{"compound": "Tc5CrTi4", "space_group": "P4/mmm", "method": "r²SCAN", "permittivity at 633 nm (ε1)": 0.41, "permittivity at 633 nm (ε2)": 24}
{"compound": "Ta4C2PS", "space_group": "P-6m2", "method": "r²SCAN", "permittivity at 633 nm (ε1)": -6.8, "permittivity at 633 nm (ε2)": 15}
{"compound": "SrMg7Ag5", "space_group": "Imm2", "method": "r²SCAN", "permittivity at 633 nm (ε1)": -18, "permittivity at 633 nm (ε2)": 6.2}
{"compound": "SnTe5", "space_group": "C2/m", "method": "r2SCAN+rVV10", "permittivity at 633 nm (ε1)": 16, "permittivity at 633 nm (ε2)": 28}
{"compound": "Ga3CuLa", "space_group": "I-4m2", "method": "r²SCAN", "permittivity at 633 nm (ε1)": 4.3, "permittivity at 633 nm (ε2)": 22}
{"compound": "ordered Hf0.25Ti0.75", "space_group": "Pmmn", "method": "r²SCAN", "permittivity at 633 nm (ε1)": 1.9, "permittivity at 633 nm (ε2)": 30}
{"compound": "SnRh2Sc", "space_group": "P4/mmm", "method": "r²SCAN", "permittivity at 633 nm (ε1)": 5.2, "permittivity at 633 nm (ε2)": 16}
{"compound": "Ag9Au2Sb", "space_group": "P4/mmm", "method": "r²SCAN", "permittivity at 633 nm (ε1)": -14, "permittivity at 633 nm (ε2)": 6.0}
{"compound": "Fe6Hf5Sc", "space_group": "Immm", "method": "r²SCAN", "permittivity at 633 nm (ε1)": 8.9, "permittivity at 633 nm (ε2)": 28}
{"compound": "SnRuMg", "space_group": "P4/nmm", "method": "r²SCAN", "permittivity at 633 nm (ε1)": 0.25, "permittivity at 633 nm (ε2)": 17}
{"compound": "La3P2Se", "space_group": "Immm", "method": "r2SCAN+rVV10", "permittivity at 633 nm (ε1)": 8.9, "permittivity at 633 nm (ε2)": 3.1}
{"compound": "Mg3IrZn8", "space_group": "R3m", "method": "r²SCAN", "permittivity at 633 nm (ε1)": -2.2, "permittivity at 633 nm (ε2)": 41}